Crystal & Space group & Theory & Result \\
\hline
Ru$_3$HfSc$_2$ & #164 & r2SCAN & imaginary dielectric function ε$_2$ (interband only) at 0.5 eV 40; imaginary dielectric function ε$_2$ (interband only) at 0.75 eV 15; imaginary dielectric function ε$_2$ (interband only) at 1 eV 5.6; imaginary dielectric function ε$_2$ (interband only) at 1.25 eV 3.9; imaginary dielectric function ε$_2$ (interband only) at 1.5 eV 9.0; imaginary dielectric function ε$_2$ (interband only) at 2 eV 14 \\
Ti4Ir2Pt3 & C2/m & r2SCAN & Drude plasma frequency 2.90 eV; v$_F$,rms 2.86 ×10⁵ m/s; product of electrical resistivity ρ and carrier mean free path λ 19.0 ×10⁻¹⁶ Ω m²; minimum unscreened plasma frequency 2.51 eV; maximum plasma energy ħω_p 3.26 eV; electrical resistivity times electron mean free path (ρ·λ) for transport along the best axis 15.7 ×10⁻¹⁶ Ω m² \\
Ru$_2$USi$_2$ & #139 & r2SCAN & shortest Ru–Si bond length 2.38 angstrom; shortest U–Ru bond length 3.17 angstrom \\
Cr$_2$GaNaO$_8$ & #12 & r2SCAN & C$_{44}$ 37.3 GPa; C$_{55}$ 20.8 GPa; C$_{66}$ 35.5 GPa; C$_{15}$ -13.4 GPa; C$_{25}$ -4.0 GPa; C$_{35}$ -1.7 GPa \\
AlFe$_{14}$V & #65 & r2SCAN & density of states at the Fermi level 0.54 per eV per atom \\
Zn$_4$TeSe$_2$S & #121 & GW (G0W0@r²SCAN) & calculated bandgap 2.65 eV \\
NiCu$_2$Si & #123 & r2SCAN & perceptual lightness L* 78; a* coordinate in CIELAB color space 3; yellowness (b*) 3; chroma (C*$_{ab}$) 4 \\
C$_8$H$_{18}$N$_2$NiP$_2$S$_2$ & #14 & r²SCAN+rVV10 & effective electron mass at 2° to the c direction 4.8 m_e; electron effective mass along b 24 m_e; electron eff. mass (2° off the (100) normal) 33 m_e \\